Calculated properties

r2SCAN run on monoclinic HfO2 (P21/c, monoclinic), S_O-V_O complex, on O bonded to 3 Hf at 2.08 Å on average and O bonded to 3 Hf at 2.08 Å on average, magnetization 0 μB per cell at charge 0 and 1 μB per cell at charge -1, not the lowest-energy form at charge 0 (remark: one charge is never the lowest (negative U); the host also self-traps holes; such energies were too low in their lab check) finished: vertical emission energy if radiative (hole capture at charge -1) = 3.71 eV
HSE06 run on sapphire (Al2O3), C_O-Zn_Al complex, charge 0, spin 1/2, about C1 symmetry, nucleus: Al with 5 O at 1.80 to 2.03 Å and 1 C at 2.00 Å, 2.0 Å from the atom with the most spin (remark: this charge is never the stable one; the sign means little, as η is near 1) finished: quadrupole coupling eQVzz/h of ²⁷Al = 6.34 MHz, field-gradient asymmetry η = 0.95
r2SCAN run on zircon-type HfSiO4, Sr_Si (remark: this charge state isn't settled) finished: distance from the Sr atom to its nearest neighbour, O (charge -2) = 2.17 Å, displacement of the Sr atom from the lattice site (charge -2) = 0.75 Å
r2SCAN run on cuprite (Cu2O), V_O-H_i complex, q = +1 (remark: such values missed their lab check; the H fills the vacancy) finished: initial-state O 1s binding-energy shift from the perfect crystal (one atom 3.6 Å from the defect's centre) = 0.54 eV
RPBE//rev-vdW-DF2 run on SiH3SiH2SiH2* → SiH3SiH2* + SiH2* on the Ni/Si-terminated NiSi(010) surface (b < a < c) (remark: not checked against measurements; an adsorbate has partly split) finished: reaction energy (each species adsorbed separately) = -0.69 eV
G0W0@ωB97X-D3(BJ)//ωB97X-D3(BJ) run on gaseous Sn(SiCl3)Cl3, name: trichloro(trichlorosilyl)tin (remark: not checked against measurements) finished: binding energy of occupied level 8 (counted from the highest, with levels of like energy grouped) = 13.8 eV, binding energy of occupied level 9 (counted from the highest, with levels of like energy grouped) = 14.7 eV, binding energy of occupied level 10 (counted from the highest, with levels of like energy grouped) = 15.4 eV, binding energy of occupied level 11 (counted from the highest, with levels of like energy grouped) = 17.0 eV, binding energy of occupied level 12 (counted from the highest, with levels of like energy grouped) = 18.7 eV, binding energy of occupied level 13 (counted from the highest, with levels of like energy grouped) = 25.0 eV
transition-state theory on r²SCAN+rVV10 run on a single H adatom on Al(110) (remark: this method missed its lab check on barriers) finished: rate per path of hopping in the easiest direction (25 °C) = 4.5e+08 s⁻¹, rate per path of hopping in the easiest direction (100 °C) = 3.3e+09 s⁻¹, rate per path of hopping in the easiest direction (250 °C) = 3.3e+10 s⁻¹, rate per path of hopping in the easiest direction (400 °C) = 1.2e+11 s⁻¹
RPBE//r²SCAN+rVV10 run on NH2/H-terminated GaN(10-10) (one NH2 per surface Ga, one H per surface N), reaction N-H* + SiH3(NiPr2) → N-SiH3* + HNiPr2 (first ligand exchange), cell area 0.99 nm² (remark: r2SCAN+rVV10 missed its lab check on barriers; a higher saddle may lie on the way) finished: activation barrier (from the adsorbed state) = 1.42 eV, transition-state energy (relative to the separated reactants) = 1.79 eV, reverse barrier (from the adsorbed products) = 1.29 eV, overall barrier (largest rise from any state to a later one, desorption included) = 1.79 eV
optB88-vdW//rev-vdW-DF2 run on CH2CH2I on CO-precovered Ir(111) (7.8 CO/nm²), supercell area of 1.03 nm² (remark: the same calculation in rev-vdW-DF2 missed its lab check on clean surfaces; the layer rearranges into a higher form than its reference, and a lower one may exist) finished: formation energy (against CH4(g), HI(g) and H2(g)) = 1.46 eV, change in adsorption energy from the clean surface (positive if weaker) = 1.06 eV
HSE06-D3(BJ)//r²SCAN+rVV10 run on hydrogen-terminated silicon (111) with one Si-H bond per top-layer atom, etch step (*Si)3Si(CH3) + HF(g) → (*Si)2SiF(CH3) + *SiH (HF breaking the Si-Si back bond), cell area 1.15 nm² (remark: r2SCAN+rVV10 missed its lab check on barriers; a lower path may exist) finished: activation barrier (from the adsorbed state) = 2.23 eV, transition-state energy (relative to the separated reactants) = 2.07 eV, reverse barrier = 2.06 eV
r2SCAN run on AuAl2 (Fm-3m), Zr on Al's site finished: Bader charge of Zr = 1.68 e, magnetic moment of Zr = 0 μB, relaxation volume = 10.4 Å³, shortest Zr-Au distance = 2.69 Å, shortest Zr-Al distance = 3.06 Å
RPBE//rev-vdW-DF2 run on Al(CH3CH(CH2)CH3)(EtCp) adsorbed on Al/Ru-terminated RuAl(110) (remark: the same calculation in rev-vdW-DF2 missed its lab check; an adsorbate's ring lies on the surface, and has nearly left its metal; some starts fell apart, so it may be short-lived) finished: formation energy (against Al(s), CH4(g) and H2(g)) = 10.23 eV
r²SCAN-D4//ωB97X-D3(BJ) run on product complex of the vapor-phase ligand redistribution In(CH3)3 + SnCl4 → In(CH3)2Cl + Sn(CH3)Cl3, singlet spin state (remark: not checked against measurements) finished: enthalpy at 298 K relative to the separated reactants = -150.1 kJ/mol
r2SCAN run on TiSi2 (Fddd, orthorhombic), osmium diffusing by the vacancy mechanism, substitutional on the Ti site, paired with V_Ti, lattice parameters a < b < c finished: Bader charge of Os (in the lowest state) = -1.15 e, magnetic moment of Os (in the lowest state) = 0 μB, relaxation volume (in the lowest state) = -9.9 Å³, shortest Os-Si distance (in the lowest state) = 2.51 Å, shortest Os-Ti distance (in the lowest state) = 3.18 Å
PBEsol (partly with r²SCAN force constants) + T-matrix and Boltzmann transport run on ZnInGaO4 (R3m), Co on In's site, ordered model, charge +1, 1 unpaired electron, no free-carrier scattering, averaged over directions (remark: the same calculation in r2SCAN missed its lab check on dopants that give free carriers; the defect's scattering is probably a little low; leaves out scattering by the defect's spin or reorientation; the change in the bonds probably reaches beyond the atoms calculated; the real, disordered material conducts heat much less well; sensitive to a small gap between the defect's levels) finished: threshold defect concentration (lowering the lattice thermal conductivity at 300 K by 10%) = 7.5e+19 cm⁻³
r2SCAN run on interstitial F at the coincidence interface of Si-terminated CoSi2(111) with bcc Ta(110), lowest-energy interstice, 1 solute/1.22 nm², 5:8 surface cells, 24.7° twist, 0.5% and -1.5% strain in Ta (remark: not checked against measurements; an idealized interface, with no sites tried inside the Ta) finished: segregation energy from its most stable form, which pushes one Co off its site into an interstice, in bulk CoSi2 (negative if bound) = -1.15 eV
LAK on r²SCAN geometries run on amorphous In-Ga-Zn oxide (In:Ga:Zn = 1:3:2), O atom (bonded to 1 In, 1 Ga and 2 Zn; 3.02 Å from the defect) at interstitial H (charge -1; as a hydroxyl; nearest metals Ga at 2.4 Å, Ga at 2.7 Å, Ga at 2.7 Å, In at 2.7 Å and In at 2.8 Å) (remark: such values missed their lab check; a learned potential made the glass; metals trap two of the electrons, and in HSE06 such forms are almost never as stable as charge +1) finished: quadrupole coupling C_Q of ¹⁷O = 2.89 MHz
r²SCAN + T-matrix and Boltzmann transport run on cubic AlSb, N_Sb, 1 × 10²⁰ cm⁻³ defects in the -1 charge state, 1 unpaired electron each, excluding scattering by free carriers (remark: this method missed its lab check on dopants that give free carriers; the defect's scattering is probably a little low; leaves out scattering by the defect's spin or reorientation) finished: lattice thermal conductivity at 200 K = 31.5 W/(m K), lattice thermal conductivity at 400 K = 18.9 W/(m K), lattice thermal conductivity at 600 K = 13.9 W/(m K)
PBEsol run on (0001) face of beta-Si3N4 carrying 6.0 NH2 sites and 6.0 NH sites per nm², band of the Mo-N stretch of N bonded to Mo and Si (mixed with the Si-N stretch of N bonded to Mo and Si; twist of NH2 bonded to two Si; one mode per cell) at the reacting site after the step N-MoF5* + NH3 → N-MoF4(NH2)* + HF (earlier: MoF6 binds at N-H and loses F as HF; one surface proton had also moved), 1.5 nm² surface cell (remark: the product may have lower forms) finished: mean length of the stretching bonds = 1.778 Å
rev-vdW-DF2 run on Rh(CH2CHCH2)2(CH2CHCH)* → Rh(CH2CHCH2)2* + CH2CHCH* on Rh(100) (remark: this method missed its lab check; a bond is so stretched that an adsorbate may be little more than its pieces; the path may not begin at the reactant's pose) finished: activation barrier from the adsorbed reactant = 0.18 eV
r²SCAN+rVV10 run on bare NiO(100), reaction Ni* + GaCl3(g) → [1 Ga in Ni's place, with 1 Cl adsorbed]* + NiCl2(g) at a top Ni atom (originally bonded to 5 O), 1.38 nm² cell (remark: not checked against measurements) finished: reaction energy of the conversion = 0.01 eV
LAK ΔSCF on r²SCAN geometries run on amorphous InGaZnO_x (In/Ga/Zn molar ratio 4/2/3), In atom (neighbours O at 2.10, 2.13, 2.15, 2.15 and 2.20 Å; nearest metal Zn at 3.24 Å; 2.14 Å from the defect) at an O vacancy (charge +2; the missing O was bonded to 2 In, 1 Ga and 1 Zn; nearest metals In at 2.1 Å, Zn at 2.3 Å, Ga at 2.5 Å, In at 2.7 Å and In at 3.4 Å) (remark: not checked against measurements; a learned potential made the glass; without the cell's charged background, about 0.2 eV higher per unit of positive charge) finished: core-level In 3d binding-energy shift (relative to its element's mean in the defect-free film) = 0.46 eV
binary-encounter-Bethe (BEB) theory on G0W0 levels//ωB97X-D3(BJ) run on gaseous SnMe2(CF3), name: dimethyl(trifluoromethyl)tin (remark: not checked against measurements) finished: electron energy at the peak of the ionization cross section = 82 eV
ωB97M-V/SMD//B3LYP-D4 run on reaction of H3O⁺(aq) with the SiO2 model cluster Si(OSiH3)F2-OSiH3 that hydrolyzes the Si–O bond, 6 added explicit waters, c(etchant) = 1 mol/L, along the associative path (remark: this method missed its lab check; probably too high, as the hydronium must stay beside the bond) finished: Gibbs energy of the reactant complex relative to the separated reactants (25 °C) = 31.1 kJ/mol, Gibbs energy of the first transition state relative to the separated reactants (Si-O forms, 25 °C) = 55.5 kJ/mol, Gibbs energy of the first intermediate relative to the separated reactants (adduct, 25 °C) = 42.5 kJ/mol, Gibbs energy of the second transition state relative to the separated reactants (H transfer, 25 °C) = 47.7 kJ/mol, Gibbs energy of the second intermediate relative to the separated reactants (adduct, 25 °C) = 45.4 kJ/mol, Gibbs energy of the third transition state relative to the separated reactants (H transfer, 25 °C) = 56.1 kJ/mol